Computed values

Formula & Space group & System & Functional & Result \\
\hline
Pt2GaSb & P-6m2 & - & r2SCAN+rVV10 & ratio of the second-greatest to the greatest of the three principal plasma energies 1; share of sunlight that a flat surface absorbs 36 %; transmittance of daylight through a film 10 nm thick 33 %; plasmonic quality −ε1/ε2 at 633 nm 0.59; reflectance at 633 nm 56 %; contrast of the reflectance between polarisations at 633 nm 46 points \\
Nb$_3$AlB$_8$ & No. 191 & - & r²SCAN & formation energy -0.57 eV/atom \\
In2Ga3 & R-3m & - & r²SCAN & root-mean-square Fermi velocity 11.99 10⁵ m/s; plasma frequency along a 8.63 eV; plasma frequency along b 8.63 eV; plasma frequency along c 7.53 eV \\
PuIn$_2$Sb & No. 123 & - & r²SCAN & density 9.67 g/cm³; energy above competing phases -4 meV/atom; cohesive energy 3.18 eV/atom; states at Fermi level 0.62 per eV per atom \\
K$_2$Zn$_3$S$_4$ & No. 13 & - & r²SCAN & density 3.25 g/cm³; energy above competing phases -3 meV/atom; cohesive energy 3.13 eV/atom \\
Sr$_3$MgGeN$_4$ & No. 52 & - & Boltzmann equation in the hybrid HSE06 & share of the lattice thermal conductivity that is tunnelling between modes at 300 K by the Boltzmann equation in HSE06 10.24 %; ratio of the lattice thermal conductivity in HSE06 at 300 K in the best direction to that in the worst 1.31; lattice thermal conductivity in HSE06 at 300 K in the worst direction 3.02 W/(m K); mean width of the phonons, as a share of their frequency, in HSE06 at 300 K 1.9 %; mean lattice thermal conductivity at 300 K by the Boltzmann equation in HSE06 3.57 W/(m K) \\
Ba$_5$Bi$_2$O$_2$ & No. 123 & - & HSE06, on the structure from r2SCAN, of the electrons alone, at long wavelengths & refractive index in HSE06 2.823; birefringence in HSE06 0.239 \\
AuInSe$_2$ & No. 121 & - & r²SCAN & shear modulus 9 GPa; Young's modulus 23 GPa \\
gallium antimonate & No. 14 & - & Boltzmann equation in r2SCAN & share of the lattice thermal conductivity that is tunnelling between modes at 300 K by the Boltzmann equation in r2SCAN 1.77 %; ratio of the best direction's lattice thermal conductivity to the worst's at 300 K by the Boltzmann equation in r2SCAN 1.56; lattice thermal conductivity in r2SCAN at 300 K in the worst direction 16.7 W/(m K); mean width of the phonons, as a share of their frequency, at 300 K by the Boltzmann equation in r2SCAN 1.10 %; mean lattice thermal conductivity at 300 K by the Boltzmann equation in r2SCAN 19.98 W/(m K) \\
Ba$_4$Bi$_2$O & No. 107 & - & HSE06 & theoretical least direct gap 1.10 eV; density 6.19 g/cm³; energy above competing phases -66 meV/atom \\
Zr$_4$Pt$_2$N (211) surface & No. 227 & - & r2SCAN+rVV10 & surface energy 2.41 J/m2 \\
Nb3W & Fm-3m & (110) surface & r²SCAN & surface energy 2.50 J/m2 \\
MgCd2Se3 & Cmc21 & - & r²SCAN & electronic permittivity by r2SCAN 5.46 \\
thallium cadmium fluoride fluoroperovskite & No. 221 & element: Tl & r2SCAN, harmonic & lowest optical phonon at Γ (negative if imaginary) by r2SCAN -45 cm⁻¹; highest phonon at Γ without the LO shift by r2SCAN 425 cm⁻¹; lowest phonon among the waves that double the cell (negative if imaginary) by r2SCAN -78 cm⁻¹; most imaginary phonon (negative, or 0 if there is none) by r2SCAN -78 cm⁻¹; top of the phonon spectrum by r2SCAN 506 cm⁻¹ \\
Ti$_3$C$_2$N & No. 71 & - & G0W0@r2SCAN & lifetime of electrons at 2 eV by G0W0 9.1 fs; inelastic mean free path of electrons at 2 eV by G0W0 3.0 nm; inelastic mean free path of electrons at 5 eV by G0W0 1.0 nm; lifetime of holes at 2 eV by G0W0 16.5 fs; inelastic mean free path of holes at 2 eV by G0W0 9.9 nm \\
defect chalcopyrite zinc gallium telluride & - & temperature: 300, mass of: Zn, mass: 300.0 & Boltzmann equation in r2SCAN, with Zn's mass set to 300 & mean lattice thermal conductivity at 300 K by the Boltzmann equation in r2SCAN, with one element's mass changed 3.38 W/(m K); lattice thermal conductivity in its best direction at 300 K by the Boltzmann equation in r2SCAN, with one element's mass changed 3.43 W/(m K); lattice thermal conductivity in its worst direction at 300 K by the Boltzmann equation in r2SCAN, with one element's mass changed 3.27 W/(m K); ratio of the best direction's lattice thermal conductivity to the worst's at 300 K by the Boltzmann equation in r2SCAN, with one element's mass changed 1.05; mean lattice thermal conductivity with one isotope of each element at 300 K by the Boltzmann equation in r2SCAN, with one element's mass changed 3.57 W/(m K); mean width of the phonons, as a share of their frequency, at 300 K by the Boltzmann equation in r2SCAN, with one element's mass changed 0.80 % \\